monoclinic ordered Rb$_{0.2}$K$_{0.8}$F (010) surface (space group No. 12), 7.6 Å thick; HSE06 hybrid DFT; surface energy 0.4 J/m²
monoclinic InPt$_{2}$Ca$_{2}$ (010) surface (space group No. 15), 11.3 Å thick; GGA-PBEsol; surface energy 1.0 J/m²